Simulation summary

At the DFT (PBEsol) level, AgCl(10-10) surface (space group P63mc) (d_slab = 7.3 Å) shows an average nearest-neighbor distance of 2.478 Å, an extent of the slab's atomic coordinates along the surface normal of 3.708 Å and a minimum atomic pair distance r_min of 2.423 Å.
According to DFT (PBEsol), WMoSi4(1 1 0) surface (space group Cmme) (d_slab = 3.9 Å) has an average nearest-neighbor distance of 2.400 Å, an extent of the slab's atomic coordinates along the surface normal of 3.879 Å and a minimum atomic pair distance r_min of 2.342 Å.
At the DFT (PBEsol) level, Ag(0 0 1) surface (d_slab = 16.2 Å) shows an average nearest-neighbor distance of 2.850 Å, an extent of the slab's atomic coordinates along the surface normal of 14.11 Å and a minimum atomic pair distance r_min of 2.835 Å.
At the DFT (PBEsol) level, Mo(3 1 1) surface (d_slab = 5.7 Å) shows an average nearest-neighbor distance of 2.557 Å, an extent of the slab's atomic coordinates along the surface normal of 4.755 Å and a minimum atomic pair distance r_min of 2.543 Å.
At the DFT (LDA) level, BaZn2As2(0 1 0) surface (space group Pnma) (d_slab = 8.4 Å) shows an average nearest-neighbor distance of 2.572 Å, an extent of the slab's atomic coordinates along the surface normal of 6.620 Å and a minimum atomic pair distance r_min of 2.380 Å.
At the DFT (PBE) level, NiCu5(0 1 0) surface (space group C2/m) (d_slab = 3.6 Å) shows an average nearest-neighbor distance of 2.457 Å, an extent of the slab's atomic coordinates along the surface normal of 1.787 Å and a minimum atomic pair distance r_min of 2.448 Å.
According to DFT (PBE), the (110) surface of FeNi3B2 (space group Fmm2) (5.4 Å film) has an average nearest-neighbor distance of 2.029 Å, an extent of the slab's atomic coordinates along the surface normal of 4.612 Å and a minimum atomic pair distance r_min of 1.952 Å.
According to DFT (PBE), the (100) surface of La4BiSb (space group I4mm) (9.4 Å film) has an average nearest-neighbor distance of 3.294 Å, an extent of the slab's atomic coordinates along the surface normal of 7.589 Å and a minimum atomic pair distance r_min of 3.233 Å.
According to DFT (LDA), TaNbSb2(1 0 0) surface (space group Imm2) (d_slab = 7.3 Å) has an average nearest-neighbor distance of 2.739 Å, an extent of the slab's atomic coordinates along the surface normal of 6.035 Å and a minimum atomic pair distance r_min of 2.622 Å.
According to DFT (PBEsol), the (11-20) surface of ScInGaN3 (space group P3m1) (4.8 Å film) has an average nearest-neighbor distance of 2.069 Å, an extent of the slab's atomic coordinates along the surface normal of 3.440 Å and a minimum atomic pair distance r_min of 1.941 Å.
According to DFT (PBE), M-type LuTaO4(0 1 0) surface (space group C2/c) (d_slab = 10.9 Å) has an average nearest-neighbor distance of 1.930 Å, an extent of the slab's atomic coordinates along the surface normal of 10.11 Å and a minimum atomic pair distance r_min of 1.859 Å.
According to DFT (PBEsol), the (110) surface of Fe2PtNi (space group Pmmm) (6.4 Å film) has an average nearest-neighbor distance of 2.490 Å, an extent of the slab's atomic coordinates along the surface normal of 4.301 Å and a minimum atomic pair distance r_min of 2.451 Å.
According to DFT (PBEsol), Zn3SSe2(1 0 0) surface (space group Cmc21) (d_slab = 17.6 Å) has an average nearest-neighbor distance of 2.351 Å, an extent of the slab's atomic coordinates along the surface normal of 15.96 Å and a minimum atomic pair distance r_min of 2.294 Å.
According to rev-vdW-DF2, a sheet of SnO (space group Pmn21) (1 layer) has an average nearest-neighbor distance of 2.144 Å, a thickness d from the bottommost to the topmost atom of 2.686 Å, a cell length a of 3.385 Å and a cell parameter along the b axis of 3.844 Å.
According to DFT (PBEsol), the (11-20) surface of NiAl2 (space group P-3m1) (11.1 Å film) has an average nearest-neighbor distance of 2.400 Å, an extent of the slab's atomic coordinates along the surface normal of 9.809 Å and a minimum atomic pair distance r_min of 2.317 Å.
According to DFT (PBEsol), In2AlSb2As(11-20) surface (space group P3m1) (d_slab = 8.9 Å) has an average nearest-neighbor distance of 2.633 Å, an extent of the slab's atomic coordinates along the surface normal of 7.655 Å and a minimum atomic pair distance r_min of 2.425 Å.